Ge5 S1 Se2 Te2 [R-3m] (under an applied pressure of 3 GPa) was studied in SOGGA11, where its atomic volume equals 21 Å^3/atom. As1 Bi1 Se3 [P2₁/m] was studied in PBE0, where its calculated bandgap energy equals 1.5 eV. Within MACE-MPA-0 (machine-learned potential), GdBi2O4Cl [P4/mmm] (-3% biaxial strain in the (001) plane, other dimensions held) (remark: without LO-TO splitting) is found to have a top zone-centre optical mode of 547 cm⁻¹. La1 Rh1 Zn1 [P-62m] was studied in MS2 (remark: doubtful: it includes the strain energy of another functional's geometry), where its formation energy equals -0.6 eV per atom. Within DFT (PBEsol), Ag1 Cd2 Cu3 S8 Si2 [C2] is found to have an orientationally averaged effective hole mass (harmonic average) of 0.483 m0. Within LAK, Ag1 Cs2 F6 Rh1 [Fm-3m] is found to have a formation energy of -2.5 eV per atom. Ag3 Cu3 Sn2 [R3m] was studied in DFT (PBEsol), where its mean density of states in a window of roughly ±0.2 eV centred on EF equals 0.221 states/eV per atom. Within DFT-LDA, Ga1 In1 Mn2 [P4/mmm] is found to have a M_orb for the most magnetic atomic species of 0.035 μ_B. Within rev-vdW-DF2, Mo3 Se6 Te2 Zr1 [P3m1] is found to have an atomic volume of 22 Å^3/atom. Within TPSS, Hg5 S4 Te1 [I-4] is found to have a calculated bandgap energy of 0.0 eV. Cd1 Ge1 P1 Sb1 [C2] was studied in PBE0, where its calculated bandgap energy equals 1.2 eV. Within rSCAN, Fe4IrGa5 [P4/mmm] (remark: doubtful: it includes the strain energy of another functional's geometry) is found to have a formation energy of 0.0 eV per atom.